First-principles data

SnGe2Te6 (space group C2/c, no. 15) | PET-OMat-S (machine-learned potential) | formation energy -0.04 eV per atom